HSE06-D3//r2SCAN+rVV10 run on SiMe3Cl adsorbed on bare α-Al2O3(0001), molecular adsorbate, areal density 0.73 nm⁻² (remark: not checked against measurements; at best metastable, as a reacted form is lower in r2SCAN+rVV10) finished: adsorption energy (negative if bound) = -1.31 eV
r2SCAN+rVV10 run on acetylacetone (enol) adsorbed on Ge(100)-(2×1), with one Cl on each dimer atom, molecular adsorbate, areal density 0.78 nm⁻² (remark: not checked against measurements) finished: adsorption energy (negative if bound) = -0.39 eV
ωB97M-V//r2SCAN+rVV10 run on SiH₂Cl₂ on bare alpha-MoO₃(010), molecular adsorbate, areal density 0.77 nm⁻² (remark: not checked against measurements; at best metastable, as a reacted form is lower in r2SCAN+rVV10) finished: adsorption energy (negative if bound) = -0.32 eV
ωB97M-V//r2SCAN+rVV10 run on Si2Cl6 adsorbed on amorphous SiO2 with 4.1 OH per nm², coverage 0.69 per nm², intact (remark: the same calculation in r2SCAN+rVV10 missed its lab check; one small patch, and a learned potential made the glass; the surface is metastable, as it has a lower form) finished: adsorption energy (negative if bound) = -0.84 eV